Calculations on an O atom (bonded to 3 Ga; 3.05 Å from the defect) at an O vacancy (charge +2; the missing O was bonded to 3 Ga; nearest metals Ga at 1.6 Å, Ga at 2.3 Å, Ga at 3.0 Å, Ga at 3.2 Å and Ga at 3.3 Å) in amorphous In-Ga-Zn-O (In:Ga:Zn = 1:4:1) with LAK on r2SCAN geometries (remark: such values missed their lab check; a learned potential made the glass; includes a lasting rearrangement of the glass) yield a ¹⁷O QCC (C_Q) of 5.04 MHz.
Calculations on the Ce(Hf) defect in polar orthorhombic hafnium oxide (Pca2₁) with DD-RSH-CAM (remark: a further charge may be stable; not checked against measurements) yield a highest stable charge state of 0.00 e.
Calculations on migration of the Ga interstitial in tetragonal iridium oxide (IrO₂) (P4₂/mnm) with optB86b-vdW on r2SCAN geometries (remark: not checked against measurements) yield a migration energy along [001] of 0.27 eV, a barrier to long-range 3D migration of 1.64 eV and a transition-state solution energy of Ga, highest saddle, vs. elemental bulk Ga of 2.59 eV.
Calculations on NO adsorbed on Ir(100) with rev-vdW-DF2 yield a ΔE_ZPE upon adsorption of 0.07 eV, a net adsorbate charge (Bader partitioning of the electron density) of -0.39 e, a change in work function due to adsorption of one adsorbate per 1.19 nm² of 0.08 eV and a highest harmonic vibrational frequency of the adsorbate of 1572 cm^-1.
Calculations on the Taᵢ defect in α-alumina (R3̄c) (total spin moment of 1 μB in the +2 charge state and 2 μB in the +1 charge state) with DD-r2SCAN (remark: one charge is never the lowest (negative U); such values missed their lab check) yield a Franck–Condon relaxation energy in charge state +2 after a vertical transition from charge state +1 of 1.15 eV, a HR factor, q = +2, starting at the q = +1 geometry of 17, an effective harmonic phonon energy of the q = +2 potential energy curve in the +2/+1 configuration coordinate diagram of 55 meV, a Franck–Condon relaxation energy in charge state +1 after a vertical transition from charge state +2 of 1.17 eV, a HR factor, q = +1, starting at the q = +2 geometry of 17 and an effective harmonic phonon energy of the q = +1 potential energy curve in the +2/+1 configuration coordinate diagram of 57 meV.
Calculations on the formation of [Co(C₂O₄)₂(H₂O)₂]⁻ from [Co(C₂O₄)(H₂O)₄]⁺ and C₂O₄²⁻ in aqueous solution with release of 2 H₂O (ligand, in any protonation state: oxalate) with ωB97M-V/SMD//B3LYP-D4 with 12 explicit outer waters plus a DLPNO-CCSD(T) correction found without them (remark: the same calculation in ωB97M-V/SMD missed its lab check; the method's mean absolute error on like measurements is 2.3 log units; a large T1 diagnostic) yield a common logarithm of the equilibrium binding constant at 25 °C of 10.3.
Calculations on heavily As-doped ZnO (P6₃mc) at a doping level of 5.9×10²⁰ cm⁻³ (1.39% of Zn replaced) (neutral-dopant supercell, cell held at the pristine r2SCAN lattice, mirror-only site symmetry, spin-orbit coupling omitted) with DFT (r2SCAN) (remark: the same calculation in HSE06 missed its lab check; another form is close in energy, and other methods may prefer it) yield a computed doped-minus-undoped band gap difference using the host-like band edges of 0.150 eV.
Calculations on the reaction P(CH3)2* → PCH3* + CH3* on Al/Cu-terminated η2-CuAl(001) (axes b < c < a) with rev-vdW-DF2 yield a phosphorus-carbon distance in the activated complex (bond being broken) of 2.22 Å, an imaginary frequency of the transition state (magnitude, rigid slab) of 341 cm^-1, a q_ads(TS), net Bader charge of -1.03 e and a zero-point energy contribution to the forward activation barrier of -0.08 eV.
Calculations on the reaction Ge-Se + NH3 → Ge-NH2 + H-Se of one molecule with one Ge-Se bond in amorphous GeSe (at one 2.43 Å bond picked for a low transition state, with the attacked Ge bonded to 2 Se and 2 Ge, and the leaving Se to 2 Ge at an angle of 94° to the bond, at the transition state) with r2SCAN+rVV10 (remark: a learned potential made the glass; the highest of 2 saddles) yield an imag. freq. (rest of host fixed) of 368 cm^-1, a separation between the Ge under attack and the departing Se of 4.07 Å, a Ge(attacked)–N(molecule) distance of 1.88 Å, a N(molecule)–H(transferred) distance of 1.86 Å and a distance between the leaving Se and the transferred H of 1.49 Å.
Calculations on BAs (F-43m) with a substitutional magnesium concentration of 1.1×10²¹ cm⁻³ (3.12% of the boron sublattice) (neutral dopants in a periodic supercell, undoped r2SCAN lattice parameters, without SOC) with DFT (r2SCAN) (remark: the same calculation in HSE06 missed its lab check) yield a rigid-band m*_opt of the dopant-free host at matched hole concentration of 0.347 m_0 and an unscreened intraband plasma energy ħω_p of the dopant-free host with the Fermi level rigidly shifted to the same hole density of 2.13 eV.
Calculations on an ordered monolayer of the alkyne C6H10 (R-C≡CH → RCC* + ½ H2, R = butyl) on clean Au(111) (surface density 3.92 molecules per nm², 2 in each cell) with r2SCAN+rVV10 on rev-vdW-DF2 geometries (remark: this kind of calculation missed its lab check; such changes were mostly too negative; without the herringbone reconstruction) yield a ΔΦ of -2.06 eV.
With hybrid DFT (HSE06), we obtain for the Cd(Ga)–Fe(Ga) center in alpha-gallium nitride (charge 0, spin 2, about C1 symmetry, nucleus: Ga with 4 N at 1.93 to 1.98 Å, 3.18 Å from the atom with the most spin) a ⁶⁹Ga nuclear quadrupole coupling eQV_zz/h of 13.2 MHz, an electric field gradient asymmetry parameter of 0.13, a spin-up minus spin-down electron count in the atom's Voronoi cell of 0.011 electrons, an integrated s spin density inside the atomic PAW sphere of 0.003 electrons, a p-projected spin magnetization within the atom's PAW sphere of 0.008 electrons and a d-orbital spin population in the atom's PAW sphere of 0.002 electrons.